Simulation summary

Q: What does r2SCAN+rVV10 give for orthorhombic IrInCoS₄ (space group No. 74)?
A: The max. atomic moment is 2.26 μ_B, the magnetic polarization J is 0.00 T and the min(E_non-FM) − E_FM is -39 meV per magnetic atom.

Q: What does r2SCAN give for orthorhombic ZrGe₇ (space group No. 51)?
A: The density is 5.28 g/cm^3, the signed distance to the hull of all other phases (positive above) is 418 meV atom⁻¹, the crystal binding energy relative to isolated atoms is 3.92 eV per atom and the N(E_F) is 0.34 per eV per atom.

Q: What does r2SCAN+rVV10 give for monoclinic Co₃P₄ (space group No. 11) (no spin)?
A: The cell volume per atom is 13 Å³ per atom.

Task: estimate the r2SCAN+U result for triclinic V₂RuO₅ (space group No. 1).
Answer: magnetic moment per atom 0.4 μB per atom

Q: What does r2SCAN give for trigonal Si₁₆C₁₆HCl (space group No. 156)?
A: The density is 3.10 g/cm^3, the signed distance to the hull of all other phases (positive above) is 17 meV atom⁻¹ and the crystal binding energy relative to isolated atoms is 6.21 eV per atom.

Task: estimate the r2SCAN result for tetragonal Rh₃Fe₂Nb (space group No. 123).
Answer: magnetic moment per atom 1.2 μB per atom

Task: estimate the r2SCAN result for orthorhombic La₂Ba₃Sb₄ (space group No. 20).
Answer: magnetic moment per atom 0.0 μB per atom

Q: What does r2SCAN+rVV10 give for monoclinic AlMgCuTe₃ (space group No. 14)?
A: The cell volume per atom is 27 Å³ per atom.

Task: estimate the r2SCAN result for tetragonal TaZrScN₄ (space group No. 91) (no spin).
Answer: heat of formation -1.6 eV per atom

Q: What does r2SCAN give for the (10-10) surface of AuCrS2 (space group P63/mmc)?
A: The E_vac − E_VBM is 5.8 eV.

Task: estimate the r2SCAN+rVV10 result for monoclinic molybdenum tetraphosphide (MoP₄) (space group No. 15) (no spin).
Answer: cell volume per atom 16 Å³ per atom

Task: estimate the r2SCAN result for the (201) surface of monoclinic TlCs₂GeTe₄ (space group No. 5) (remark: perhaps lowered by a distortion).
Answer: surface energy 0.2 J/m²

Task: estimate the G0W0 from HSE06 result for LiCuO2 (space group Fd-3m) (start: HSE06).
Answer: E_g (G0W0/HSE06) 2.69 eV, minimum direct quasiparticle gap within a single spin channel (G_0W_0, HSE06 starting point) 3.05 eV, energy separation between spin-up and spin-down conduction band minima from one-shot GW on HSE06 4.13 eV and valence band edge spin splitting (HSE06+G0W0) 0.05 eV

Task: estimate the r2SCAN+U+rVV10 result for monoclinic Ni₃NaO₆ (space group No. 8) (remark: the magnetic order is undecided).
Answer: magnetic moment per atom 0.1 μB per atom

Task: estimate the r2SCAN+U result for triclinic MoIn₂O₅ (space group No. 1) (remark: the magnetic order is undecided).
Answer: magnetic moment per atom 0.2 μB per atom

Task: estimate the HSE06 result for monoclinic MoMnBO₄ (space group No. 4).
Answer: heat of formation -2.1 eV per atom

Task: estimate the r2SCAN result for orthorhombic Ti₈Ni₂CaNaN₁₂ (space group No. 51) (remark: the magnetic order is undecided).
Answer: max. atomic moment 0.72 μ_B, magnetic polarization J 0.00 T, magnitude of the spin polarisation of the Fermi-level density of states 0.00 % and min(E_non-FM) − E_FM -1 meV per magnetic atom

Task: estimate the r2SCAN result for trigonal Nb₃YC₃ (space group No. 162).
Answer: cell volume per atom 14 Å³ per atom

Q: What does r2SCAN+U give for orthorhombic Zr₂NiO₅ (space group No. 63)?
A: The calculated electronic band gap is 3.8 eV.

Task: estimate the PBEsol result for monoclinic Ti₄B₂N (space group No. 12).
Answer: magnetic moment per atom 0.0 μB per atom

Q: What does HSE06 give for hexagonal VRbF₃ (space group No. 194)?
A: The calculated smallest direct band-gap energy E_g,dir is 3.88 eV.

Task: estimate the HSE06 result for NaNiO2 (space group Pna21).
Answer: heat of formation -1.3 eV per atom

Q: What does r2SCAN give for trigonal NiGe₄ (space group No. 164)?
A: The heat of formation is -0.1 eV per atom.

Q: What does r2SCAN give for monoclinic Ta₅N₃ (space group No. 15)?
A: The heat of formation is -1.0 eV per atom.